We ran GGA-PBEsol on Ba3Si6N4O9 in P3 (+3% biaxial strain in the (0001) plane) (remark: doubtful) and found that its orientationally averaged effective hole mass (harmonic average) is 3.716 m0.

When monoclinic HgZnS₂ in Cm, #8 (uniaxially strained by +3% along [010], zero transverse strain) is calculated with LDA, the orientationally averaged effective hole mass (harmonic average) is 0.294 m0, the E_strain is 5.958 meV atom⁻¹ and the uniaxial stress (tension positive) is 2.893 GPa.

When InGa2AlAs4 in P-4m2 (-3.6% uniaxial strain along [100]) is calculated with GGA-PBEsol (remark: doubtful: the gap is so narrow that the bands may be inverted), the orientationally averaged effective hole mass (harmonic average) is 0.060 m0.

When trigonal Ba₂MgF₆ in P-3m1, #164 (at the lattice parameters of Pb₂MgF₆) is calculated with GGA-PBE (remark: doubtful), the orientationally averaged effective hole mass (harmonic average) is 5.642 m0.

We ran rev-vdW-DF2 on orthorhombic LiInHf₂O₆ in Pmm2, #25 (3 GPa) (remark: doubtful) and found that its orientationally averaged effective hole mass (harmonic average) is 4.456 m0.

We ran GGA-PBEsol on tetragonal NaLaSn₂O₆ in P4/mmm, #123 (remark: doubtful) and found that its orientationally averaged effective hole mass (harmonic average) is 1.984 m0.

We ran GGA-PBEsol on a two-dimensional crystal of molybdenum diselenide (uniaxially strained in-plane by +2.4%, normal to a shortest lattice vector, remaining dimensions unchanged) and found that its orientationally averaged effective hole mass (harmonic average) is 0.617 m0, its E_strain is 6.153 meV atom⁻¹ and its uniaxial stress as force per unit width (positive for tension) is 2.637 N/m.

We ran PBE+D3(BJ) on trigonal SnPtS₄ in P-3m1, #164 and found that its orientationally averaged effective hole mass (harmonic average) is 1.411 m0, its G_Hill is 29.17 GPa, its VRH Young's modulus is 72.14 GPa, its second-order elastic constant C11 is 165.8 GPa and its second-order elastic constant C12 is 47.81 GPa.